Computed values

Ag₂CeP₂ (#129) by revPBE => maximum site-projected spin moment 0.781 Bohr magnetons
CrKSe₂ (#166), +1.5% equibiaxial strain in (0001) by PBE => maximum site-projected spin moment 3.062 Bohr magnetons, E(ε) − E(0) 3.028 meV atom⁻¹, mean biaxial stress (tension positive) 1.376 GPa
CrTlF₅ (#31) by PBE+U => maximum site-projected spin moment 2.930 Bohr magnetons
TiCrCN (#123), ε = -3% along [100], all other strain components zero by LDA (remark: not the ground state; doubtful) => maximum site-projected spin moment 0.918 Bohr magnetons, stress along the uniaxial loading direction (positive for tension) -13.41 GPa
NiCaSi₂O₆ clinopyroxene, [001] axis strained uniaxially by +2% by r2SCAN => maximum site-projected spin moment 1.715 Bohr magnetons
MnZnSeS (#156), -0.8% equibiaxial strain in (0001) by PBE => maximum site-projected spin moment 4.253 Bohr magnetons, E(ε) − E(0) 1.075 meV atom⁻¹, mean biaxial stress (tension positive) -0.799 GPa
V₂KCs₃F₁₂ (#115) by r2SCAN => maximum site-projected spin moment 0.960 Bohr magnetons
Co₂Cs₂P₂O₇ (#44) by r2SCAN => maximum site-projected spin moment 2.570 Bohr magnetons
VAgLi₂O₃ (#136) by PBE+U => maximum site-projected spin moment 1.450 Bohr magnetons
MnSiN₂ (#33), ferromagnetic (001) planes stacked antiferromagnetically by vdW-DF-cx => maximum site-projected spin moment 4.161 Bohr magnetons
FeKTe₂ (#15) by HSE06 => maximum site-projected spin moment 3.450 Bohr magnetons
GdAgS2 (R3m) by LAK => maximum site-projected spin moment 6.738 Bohr magnetons
Ni₂CdO₄ (#141) by PBE+U => maximum site-projected spin moment 1.290 Bohr magnetons
V₄TiPb₅O₁₅ (#35) by r2SCAN => maximum site-projected spin moment 1.000 Bohr magnetons
ScGdO3 (P3m1) by LDA (VWN) => maximum site-projected spin moment 6.872 Bohr magnetons
Li4RuIrO6 (C2), +0.8% biaxial strain in the (010) plane by PBE => maximum site-projected spin moment 1.666 Bohr magnetons, E(ε) − E(0) 0.482 meV atom⁻¹, mean biaxial stress (tension positive) 1.419 GPa